Simulation summary

Crystal & Space group & System & Method & Remark & Magnetic moment per atom [μB/atom] & lab value \\
\hline
ordered W0.5Mo0.5Co3 & P-6m2, hexagonal & - & GGA-PBEsol & - & 0.06 & - \\
bismuth iron aluminum oxide Bi2FeAlO6 & I4/m, tetragonal & - & GGA-PBEsol & - & 0.10 & - \\
RuCo5 intermetallic & C2/m, monoclinic & - & GGA-PBEsol & - & 1.29 & - \\
nickel & - & - & DFT-LDA & - & 0.60 & saturation moment per atom = 0.6 μB (fcc) \\
dicobalt phosphide & Fm-3m, cubic & on the lattice of Ir2P & GGA-PBEsol & - & 0.00 & - \\
B2 cobalt monosilicide & - & - & PW91 & - & 0.30 & - \\
Fe2CrO4 & C2/c & on the lattice of Mn2CrO4 & GGA-PBEsol & - & 0.35 & unstrained Fe2CrO4 (spinel, Fd-3m): saturation moment per atom = 0.343 μB \\
indium manganese iron oxide In2MnFeO6 & P-6m2, hexagonal & +3.38% shear strain between [0001] and [1-100] & GGA-PBEsol & - & 0.86 & - \\
Ag2CoSn intermetallic & Fm-3m, cubic & - & DFT-LDA & - & 0.25 & - \\
Fe2Co2Ni intermetallic & R3m, rhombohedral & - & GGA-PBEsol & - & 1.74 & - \\
gadolinium thallium molybdenum oxide GdTlMo2O8 & P4/nnc, tetragonal & - & PBE+U & - & 0.58 & - \\
strontium manganese cobalt oxide Sr2MnCoO6 & P4/mmm, tetragonal & +5.4% shear strain between [100] and [001] & GGA-PBE & - & 0.55 & - \\
Mn6AgZnN2 & P4/mmm & +1% uniaxial strain along [110] & DFT-LDA & - & 0.87 & - \\
lanthanum scandium iron oxide La2ScFeO6 & P4/mmm, tetragonal & at 6 GPa & GGA-PBE & - & 0.22 & - \\
ErNbO4 & I-4m2 & +3% biaxial strain in the (001) plane & GGA-PBEsol & - & 0.50 & - \\
K2SrNiN6O12 & Fm-3, cubic & at 3 GPa & GGA-PBEsol & - & 0.09 & - \\
Fe6GaSn intermetallic & P-6m2, hexagonal & - & GGA-PBEsol & - & 1.65 & - \\
lutetium aluminum vanadium oxide Lu3Al5VO14 & P321, trigonal & - & r²SCAN & - & 0.04 & - \\
Ti2Mo2Co5Ni & P4/mmm & - & WC & - & 0.59 & - \\
Fe2PdZn intermetallic & P4/mmm, tetragonal & - & WC & not the ground state & 0.00 & - \\
K2Cr9O19 & C2/m & - & r²SCAN & - & 0.60 & - \\
niobium molybdenum chromium nitride NbMo2CrN4 & P2/m, monoclinic & +0.75% uniaxial strain along [100] & GGA-PBEsol & - & 0.05 & - \\
strontium vanadium manganese oxide Sr6V3MnO14 & Amm2, orthorhombic & - & PBE+U & - & 0.17 & - \\
VMoSSeTe2 & P3m1, trigonal & at 0.5 GPa & DFT-LDA & - & 0.11 & - \\